Calculated properties

* intermetallic Ca₅Ga₄Sn (P4/mmm): DFT (LDA) formation energy -0.54 eV atom⁻¹
* gold tin arsenide AuSnAs (C2): SCAN (remark: doubtful: it includes the strain energy of another functional's geometry) formation energy -0.17 eV atom⁻¹